rutile SnO2 (space group P4_2/mnm), point defect Pd_Sn, total magnetic moment 1 μB for q = +1 and 0 μB for q = 0 | hybrid DFT (HSE06) (remark: such values missed their lab check) | emission width at 0 K (electron capture at charge +1) 0.50 eV